copper (Cu) in Fm-3m, cubic, ordered alloy with Pt substituting for 1 of 16 Cu atoms, neutral Cu₁₅Pt cell, space group Im-3m; r2SCAN meta-GGA; mean lattice constant a (of the host's cell): 3.603 Å